Task: estimate the r²SCAN with a full core hole result for an O atom (neighbours Ga at 1.82 Å (which has 4 O), Zn at 1.91 Å (4 O), In at 2.27 Å (6 O); 1.47 Å from the defect) at an O vacancy (charge +2; the missing O was bonded to 1 In and 2 Ga; nearest metals Ga at 1.9 Å, Ga at 2.2 Å, In at 2.3 Å, Zn at 2.8 Å and Zn at 2.9 Å) in amorphous InGaZnO4 (1 eV broadening, energy scale calibrated to ZnO's measured peak) (remark: such values missed their lab check; a learned potential made the glass).
Answer: onset of the O K-edge absorption (where the cross-section reaches 0.25 Mb) 531.84 eV, centroid of the O K-edge absorption (over 528 to 548 eV) 538.38 eV, peak energy of the O K-edge absorption (1st of 3 peaks) 534.1 eV, peak energy of the O K-edge absorption (2nd of 3 peaks) 537.2 eV and peak energy of the O K-edge absorption (3rd of 3 peaks) 540.4 eV